ZrTiN2O in Fmm2, no. 42 was studied in r2SCAN, where its mean clamped-ion dielectric constant equals 6.461 and its long-wavelength index of refraction (isotropic average) equals 2.542.